Simulation summary

Crystal  Space group  Theory  Result
BeKSbSe3  P21/m  r²SCAN+rVV10  nearest neighbours (Be–Se) 2.25 Å; nearest neighbours (Sb–Se) 2.59 Å; nearest neighbours (K–Se) 3.29 Å
BiGaI6Tl2  R3  r²SCAN+rVV10  electrons per atom (filled shells, Ga 4s) 1.9; band centre from the valence band top (filled shells, Ga 4s) -4.10 eV; electrons per atom (filled shells, Ga 4p) 1.2; electrons per atom (filled shells, I 5p) 5.2; band centre from the valence band top (filled shells, I 5p) -2.49 eV
Mn2PdTe4  Fd-3m  r²SCAN+rVV10  states at Fermi level with spin-orbit coupling 0.42 per eV per atom
Ba3Pd4As4  C2/m  DFT (r2SCAN)  permittivity at 633 nm (ε1) 1.5; permittivity at 633 nm (ε2) 7.6